Calculations on TiTa (Cmmm) (+1.2% uniaxial strain along [100]) with DFT (PBE) yield a volume of 17.7 Å³/atom.

With DFT (PBEsol), we obtain for ZrTaC2 (Pmm2, No. 25) a DOS within ~0.2 eV of EF of 0.681 states/eV per atom and an average band velocity magnitude at EF of 3.147 10⁵ m/s.

With r2SCAN meta-GGA, we obtain for Cr4TiVC4 (C2/m, No. 12) (same cell size and shape as Cr4HfVC4) a DOS within ~0.2 eV of EF of 0.767 states/eV per atom, a degree of spin polarisation around EF of 46.04 % and a largest on-site spin moment of 1.380 μB.

Calculations on an isolated sheet of lead selenide with DFT (PBEsol) yield a wavenumber of the lowest-lying optical phonon at the Brillouin zone centre (negative if imaginary) of 36.06 cm⁻¹.

Calculations on an isolated sheet of molybdenum ditelluride with DFT (PBEsol) yield a wavenumber of the lowest-lying optical phonon at the Brillouin zone centre (negative if imaginary) of 118.1 cm⁻¹.

With DFT (PBE), we obtain for NbWRu2O8 (P2/m) (+1.6% biaxial strain in the (100) plane) a DOS within ~0.4 eV of EF of 0.610 states/eV per atom, a strain energy of 2.993 meV/atom and an avg. in-plane stress (+ = tension) of 2.406 GPa.

Calculations on α-quartz BeF2 (P3121) with HSE06@PBE yield a theoretical band-gap energy of 10.45 eV.

Calculations on NbTi (Pm-3m) with DFT-LDA yield a DOS within ~0.2 eV of EF of 1.820 states/eV per atom and an average band velocity magnitude at EF of 4.171 10⁵ m/s.

With PET-OMat-S (machine-learned potential), we obtain for RuRhAl (I4mm) a volume of 13.8 Å³/atom.

Experimentally, AlSb (F-43m) has a smallest direct gap of 2.21 eV (298 K). Calculations on wurtzite aluminum antimonide with GW (G0W0@PBE) yield a theoretical minimum direct band gap of 1.707 eV.

With PET-OMAD-S (machine-learned potential), we obtain for CuIn2Sn2 (I4/mmm, No. 139) a volume of 22.7 Å³/atom.

With HSE03, we obtain for an isolated sheet of Mg2SnBr6 (in-plane εxx = εyy = -1.6%) an IP of 6.56 eV.